r2SCAN run on Cl4GeMn (C2/m, No. 12), neutral germanium-on-manganese antisite (GeMn), 36-atom supercell, referenced to the pure elements (remark: doubtful: it includes the strain energy of another functional's geometry) finished: E_form = 2.46 eV
r2SCAN run on FeNi3Pt4(100) slab (I4/mmm, No. 139), 9.5 Å thick film finished: surface energy γ = 2.30 J m-2
r2SCAN run on Ag6CaSr2(10-10) slab (P6/mmm, No. 191), 21.2 Å thick film finished: density of states N(E) averaged over approximately E_F ± 0.2 eV = 0.337 states/eV per atom
r2SCAN run on Ru2PtAl3 (P4/mmm), (101) surface, 5.7 Å film finished: calculated band gap = 0.00 eV